Computed values

Crystal	System	Functional	Remark	Result
gas-phase dissociative electron attachment e⁻ + Se(NMe2)2 → Se(NMe2) + NMe2⁻	-	r²SCAN-D4//ωB97X-D3(BJ)	not checked against measurements	minimum energy thermochemically required for the reaction at 0 K 1.14 eV
an extra Bi atom in amorphous SiO2	charge +2, Fermi level at mid-gap, mean over cells' lowest sites	r²SCAN+rVV10 on r²SCAN geometries	not checked against measurements; a learned potential made the glass	E_sol vs. bulk Bi 3.93 eV; solution energy relative to a free Bi atom 1.38 eV